Computed values

Mg2ScTaO6 (R3, no. 146), gap: G0W0; the Bethe-Salpeter equation (on r²SCAN's bands); BSE-calculated electron–hole binding energy of the lowest-lying spin-singlet exciton 1.228 eV; energy offset ΔE of the lowest optically bright exciton from the lowest singlet state 0.000 meV; energy spacing from the lowest singlet exciton (S1) to the first nondark one 0.000 meV; total oscillator strength f_tot of the first bright exciton 0.36 per nm³; f_osc (first bright exciton, optimal polarization) 1.1 per nm³; energy of the lowest singlet exciton relative to the lowest triplet 223.5 meV